Crystal & Space group & System & Method & Remark & Result \\
\hline
Y$_{4}$Zn$_{3}$Ga & R$\bar{3}$m, no. 166 & - & r2SCAN+rVV10 & - & electronic DOS in a window of about ±0.4 eV centered on the Fermi energy 0.703 states/eV per atom \\
GaAl$_{6}$P$_{3}$As$_{4}$ & P$\bar{1}$, no. 2 & - & GGA-PBEsol & - & electronic DOS in a window of about ±0.4 eV centered on the Fermi energy 0.362 states/eV per atom \\
Pt$_{5}$In & P$\bar{6}$2m, no. 189 & iron substitutional on platinum (Fe$_{\mathrm{Pt}}$) (next to 2 In and 10 Pt), 1 of 30 replaced & HSE & - & electronic DOS in a window of about ±0.4 eV centered on the Fermi energy 0.564 states/eV per atom; spin polarization near the Fermi level -28.15 %; net spin magnetic moment per cell 9.88 Bohr magnetons; maximum site-projected spin moment 3.825 Bohr magnetons \\
Ca$_{2}$Pd$_{3}$Al$_{4}$Ge & P$\bar{4}$m2, no. 115 & - & HISS & - & electronic DOS in a window of about ±0.4 eV centered on the Fermi energy 0.367 states/eV per atom \\
Pt$_{5}$PbSi & P4/mmm, no. 123 & gallium substitutional on silicon (Ga$_{\mathrm{Si}}$), 1 of 4 replaced & r2SCAN+rVV10+SOC & - & electronic DOS in a window of about ±0.4 eV centered on the Fermi energy 0.300 states/eV per atom \\
Sc$_{7}$Te & Cmcm, no. 63 & phosphorus substitutional on tellurium (P$_{\mathrm{Te}}$), 1 of 4 replaced & HSE & - & electronic DOS in a window of about ±0.4 eV centered on the Fermi energy 0.871 states/eV per atom \\
La$_{2}$AgAl$_{7}$ & P$\bar{4}$m2, no. 115 & - & r²SCAN & - & electronic DOS in a window of about ±0.4 eV centered on the Fermi energy 0.341 states/eV per atom \\
VNbO4 & I-4m2 & S substituting for O (next to 1 Nb and 2 V), 1 in 20 & GGA-PBEsol & - & electronic DOS in a window of about ±0.4 eV centered on the Fermi energy 0.522 states/eV per atom; spin polarization near the Fermi level 85.37 %; net spin magnetic moment per cell 9.278 Bohr magnetons; maximum site-projected spin moment 1.431 Bohr magnetons \\
La2Pd3AuP4 & P-4m2 & - & vdW-DF2 & - & electronic DOS in a window of about ±0.4 eV centered on the Fermi energy 0.359 states/eV per atom \\
Ti$_{3}$Nb$_{3}$Co$_{7}$ & R3m, no. 160 & neutral vacancy on the cobalt sublattice (V$_{\mathrm{Co}}$) (site 3 of 3), 52-atom supercell & r²SCAN & doubtful & electronic DOS in a window of about ±0.4 eV centered on the Fermi energy 1.038 states/eV per atom; spin polarization near the Fermi level -18.10 %; maximum site-projected spin moment 1.791 Bohr magnetons \\
Co$_{3}$Si & P6$_{3}$/mmc, no. 194 & aluminum substitutional on silicon (Al$_{\mathrm{Si}}$), 1 of 6 replaced & optB88-vdW & - & electronic DOS in a window of about ±0.4 eV centered on the Fermi energy 1.424 states/eV per atom; spin polarization near the Fermi level -44.39 %; net spin magnetic moment per cell 17.31 Bohr magnetons; maximum site-projected spin moment 1.020 Bohr magnetons \\
Sc4AuSeS2 & P2/m & neutral Sc vacancy (next to 1 Au, 3 S and 2 Se), 32-atom cell & HISS & - & electronic DOS in a window of about ±0.4 eV centered on the Fermi energy 0.392 states/eV per atom \\
Hf6NO & R-3 & P substituting for N, 1 in 4 & GGA-PBEsol & - & electronic DOS in a window of about ±0.4 eV centered on the Fermi energy 0.519 states/eV per atom \\
V$_{2}$CS$_{2}$ & R$\bar{3}$m, no. 166 & selenium substitutional on sulfur (Se$_{\mathrm{S}}$), 1 of 14 replaced & r2SCAN+D3(BJ) & - & electronic DOS in a window of about ±0.4 eV centered on the Fermi energy 0.354 states/eV per atom \\
LaIrSb & P31m, no. 157 & neutral vacancy on the antimony sublattice (V$_{\mathrm{Sb}}$), 27-atom supercell & OFR2 & - & electronic DOS in a window of about ±0.4 eV centered on the Fermi energy 0.421 states/eV per atom \\
HfTe2 & P-3m1 & neutral F interstitial, under -2.4% of biaxial strain in the (0001) plane, 27-atom cell & r2SCAN+rVV10 & - & electronic DOS in a window of about ±0.4 eV centered on the Fermi energy 0.237 states/eV per atom \\
HfCo$_{4}$Ag & F$\bar{4}$3m, no. 216 & neutral nitrogen interstitial defect (N$_{\mathrm{i}}$), 24-atom supercell & r²SCAN & - & electronic DOS in a window of about ±0.4 eV centered on the Fermi energy 0.815 states/eV per atom; spin polarization near the Fermi level -52.97 %; net spin magnetic moment per cell 21.25 Bohr magnetons; maximum site-projected spin moment 1.794 Bohr magnetons \\
Hf$_{5}$Ti$_{5}$Ge$_{6}$ & Amm2, no. 38 & neutral vacancy on the germanium sublattice (V$_{\mathrm{Ge}}$) (site 3 of 4), 32-atom supercell & r2SCAN+SOC & - & electronic DOS in a window of about ±0.4 eV centered on the Fermi energy 0.673 states/eV per atom \\
PdTeSe & P21/m & neutral Se interstitial, 48-atom cell & optB88-vdW & - & electronic DOS in a window of about ±0.4 eV centered on the Fermi energy 0.471 states/eV per atom \\
Ag$_{4}$Pd$_{2}$InSb & Immm, no. 71 & - & r²SCAN & - & electronic DOS in a window of about ±0.4 eV centered on the Fermi energy 0.356 states/eV per atom \\
Zr$_{8}$C$_{4}$O$_{3}$ & C2/m, no. 12 & nitrogen substitutional on carbon (N$_{\mathrm{C}}$) (site 3 of 3), 1 of 8 replaced & HSE & - & electronic DOS in a window of about ±0.4 eV centered on the Fermi energy 0.294 states/eV per atom \\
Ti$_{2}$W$_{5}$ & Fmmm, no. 69 & - & vdW-DF-C09 & - & electronic DOS in a window of about ±0.4 eV centered on the Fermi energy 0.847 states/eV per atom \\
HfAgGe2 & P4/nmm & - & r2SCAN-L & - & electronic DOS in a window of about ±0.4 eV centered on the Fermi energy 0.389 states/eV per atom \\
La$_{3}$TiBi$_{5}$ & P6$_{3}$/mcm, no. 193 & - & vdW-DF2 & - & electronic DOS in a window of about ±0.4 eV centered on the Fermi energy 0.521 states/eV per atom \\
RhSb3Se4S4 & C2/m & - & LAK & - & electronic DOS in a window of about ±0.4 eV centered on the Fermi energy 0.364 states/eV per atom \\
RuIr3Co3 & P63/m & - & HSE & - & electronic DOS in a window of about ±0.4 eV centered on the Fermi energy 0.487 states/eV per atom; spin polarization near the Fermi level 3.41 %; maximum site-projected spin moment 2.236 Bohr magnetons \\
ZrTiNbN$_{3}$ & I4mm, no. 107 & - & r²SCAN & - & electronic DOS in a window of about ±0.4 eV centered on the Fermi energy 0.367 states/eV per atom \\
Sc$_{2}$Ti$_{2}$BiSb & I4mm, no. 107 & neutral antisite antimony on the titanium sublattice (Sb$_{\mathrm{Ti}}$), 30-atom supercell & r²SCAN & - & electronic DOS in a window of about ±0.4 eV centered on the Fermi energy 0.929 states/eV per atom \\
Ru2CoAl3 & I4/mmm & Fe substituting for Co, 25% Fe & HSE12s & doubtful & electronic DOS in a window of about ±0.4 eV centered on the Fermi energy 0.254 states/eV per atom \\
Sr$_{2}$Ga$_{3}$Al & P$\bar{6}$m2, no. 187 & tin substitutional on gallium (Sn$_{\mathrm{Ga}}$) (site 2 of 3), 1 of 12 replaced & LDA & - & electronic DOS in a window of about ±0.4 eV centered on the Fermi energy 0.432 states/eV per atom \\
BaLaPd$_{2}$As$_{2}$ & P$\bar{3}$m1, no. 164 & neutral vacancy on the barium sublattice (V$_{\mathrm{Ba}}$), 24-atom supercell & GGA-PBEsol & - & electronic DOS in a window of about ±0.4 eV centered on the Fermi energy 0.655 states/eV per atom \\
Pd$_{4}$AuSnAs$_{2}$ & Immm, no. 71 & - & rev-vdW-DF2 & - & electronic DOS in a window of about ±0.4 eV centered on the Fermi energy 0.469 states/eV per atom \\